| formula | space group | case | method | remark | electron band mass [m_e] |
|---|---|---|---|---|---|
| Sn2BiNbO6 | R3 | sheet, 2 layers | rev-vdW-DF2 | - | 1.52 |
| cubic Mn₂RbKF₆ | Fm3̄m | - | PBEsol | not the ground state | 0.47 |
| monoclinic PtHfSSe₃ | Cm | sheet, 2 ML | PBEsol | - | 0.40 |
| monoclinic NbTaSc₂O₈ | C2 | - | PBE | - | 2.38 |
| LaYTa2O8 | P2 | - | PBE | - | 1.70 |
| GaBAl6N8 | F-43m | - | PBEsol | - | 0.43 |
| triclinic Ti₂ZrHfS₈ | P1 | - | PBEsol | doubtful | 1.82 |
| triclinic TaYBr₂Cl₆ | P1 | - | LDA | - | 1.94 |
| MgZnSiO4 | Imma | - | PBEsol | - | 0.32 |
| P-AuBr | - | sheet, layer number N = 1 | MS2 | doubtful | 1.74 |
| monoclinic NbLuO₄ | P2/c | - | r2SCAN | - | 2.28 |
| Rb2CdI2Cl2 | I4/mmm | - | PBEsol | - | 0.42 |
| rhombohedral NiMnAs₂O₆ | R3m | - | PBEsol | - | 0.74 |
| SnSi5C6 | Pm | - | PBE | - | 0.29 |
| Sr2HfGeO6 | Fm-3m | - | PBEsol | - | 0.37 |
| monoclinic FeAs₄ | C2/c | - | PBE | doubtful: the gap is so narrow that the bands may be inverted | 0.51 |